hydroxylated (101) surface of α-cristobalite SiO₂, 4.9 OH nm⁻², all single silanols, reaction O-AlCl2* + NH3 → O-AlCl(NH2)* + HCl (co-reactant's ligand exchange; following O-H* + AlCl3 → O-AlCl2* + HCl; the grafted Al is bonded to one O and one OH of the surface), 1.63 nm² cell by ωB97M-V//r2SCAN+rVV10 (remark: r2SCAN+rVV10 missed its lab check on barriers; a higher saddle may lie on the way; no saddle was found) => activation barrier from the adsorbed state 1.69 eV
(001)-(2×1) surface of Ge, clean away from the reaction site, reaction PH2* → PH* + H* (decomposition of an adsorbed fragment; the group's H moves to a surface Ge atom that is two bonds from its site, and its P atom bonds to a surface Ge atom that is two bonds from its site) at the two atoms of one dimer (Ge-PH2 and Ge-H), 2.56 nm² cell by RPBE//r2SCAN+rVV10 (remark: r2SCAN+rVV10 missed its lab check on barriers; a bare dimer is flat rather than buckled in some state; a spin crossing wasn't calculated) => activation energy barrier (E_a) 1.40 eV, reverse barrier 0.62 eV
bare Ta(110), reaction RuCp2 → Ru(C5H5)* + C5H5* (dissociative adsorption), 1.23 nm² cell by RPBE//r2SCAN+rVV10 (remark: r2SCAN+rVV10 missed its lab check on barriers; a higher saddle may lie on the way; the saddle covers only a later part of the step) => transition-state energy relative to an intermediate 0.22 eV, relative energy of the transition state (zero = separated reactants) -0.75 eV, reverse barrier 1.74 eV
Si(111) capped by a monolayer of H, one on each topmost Si, etch step (*Si)2Si(OH)2 + H2O(g) + NH3(g) → (*Si)Si(OH)3 + *SiH + NH3(g) (H2O breaking the Si-Si back bond, with NH3 as the proton's relay; once the site has reacted with 1 H2O), 1.15 nm² cell by rev-vdW-DF2//r2SCAN+rVV10 (remark: r2SCAN+rVV10 missed its lab check on barriers; a higher saddle may lie on the way) => intrinsic activation energy (relative to the adsorbed reactant) 1.13 eV, apparent activation barrier relative to the separated reactants 0.16 eV, reverse activation energy from the adsorbed products 1.41 eV